At the optB88-vdW level, the (10-10) surface of LuIrSn [P-62m] (19.3 Å film) (remark: doubtful: it includes the strain energy of another functional's geometry) shows a γ_surf of 1.5 J m-2.

At the DFT (r2SCAN) level, the (100) surface plane of LaMnRuP2 [I-4m2] (6.0 Å film) (remark: doubtful: it includes the strain energy of another functional's geometry) shows a γ_surf of 1.4 J m-2.